Simulation summary

When N_O with added F near the a-Al2O3/a-InGaZnO4 interface (at a depth of 6.5 Å in amorphous InGaZnO4 from interface 1) is calculated with DFT (r2SCAN) (remark: one site in one model; includes a wider rearrangement of the stack; a lower state of another sort isn't counted; an unsure charge correction; its depth differs with its charge; not checked against measurements), the binding energy E_b referenced to an isolated F atom, positive for a bound state, with the defect charge unchanged at +5 is 3.17 eV.